DFT results

crystal & system & method & remark & result \\
\hline
N2O adsorbed on bare Ge(100), with buckled dimers (p(2×2)) & coverage 0.78 per nm², intact & ωB97M-V//r²SCAN+rVV10 & the same calculation in r2SCAN+rVV10 missed its lab check; at best metastable, as a reacted form is lower in r2SCAN+rVV10 & adsorption energy, negative when adsorption is favourable -0.31 eV \\
threefold-coordinated Ge atom with one dangling bond and three Ge neighbours, near the interface between Al$_{2}$O$_{3}$ and Ge(001) & 0.5 Å deep in Ge, interface 2, bottom Ge(001)/Al$_{2}$O$_{3}$ interface & HSE & one site in one model; one charge is only metastable; this method failed its lab check on Si and SiC & ε(+1/0) − E$_{VBM}$, Ge -0.33 eV; E$_{c}$ − E(+1/0), Ge 0.99 eV; +1/0 CTL referenced to the VBM of amorphous Al$_{2}$O$_{3}$ 1.93 eV; trap level (+1/0) below E$_{C}$ of a-Al$_{2}$O$_{3}$ 3.51 eV \\
an isolated pair of neutral C and Sb atoms & lowest electronic state found, relative to the separate atoms & scalar-relativistic LDA & not checked against measurements; the basis may hold a barely bound electron too tightly & interaction energy at a separation of 0.15 Å 10039.1 eV \\
tetragonal ZrO$_{2}$:Y,Ta (P42/nmc, 6.25% Y and 6.25% Ta relative to all cations) & zero stress, one Zr$_{28}$Y$_{2}$Ta$_{2}$O$_{64}$ special quasirandom structure (SQS) & GGA-PBEsol & not checked against measurements & shortest pseudocubic lattice parameter 5.076 angstrom; intermediate pseudocubic lattice parameter 5.089 angstrom; long-axis lattice parameter of the pseudocubic cell 5.182 angstrom \\